formula, space group, case, method, result, experimental value
CoPt, Pm-3m, -, DFT-PBEsol, volumetric mass density 16.10 g cm⁻³; average nearest-neighbor distance 2.572 angstrom; unit cell dimension a 2.970 angstrom; minimum nearest-neighbour distance for Pt 2.572 angstrom, CoPt (P4/mmm): density = 15.5 g/cm³ (equiatomic permanent-magnet alloy)
BaMnPAs, I4/mmm, at 1 GPa, DFT-PBEsol, largest atomic spin magnetic moment 2.726 μB, -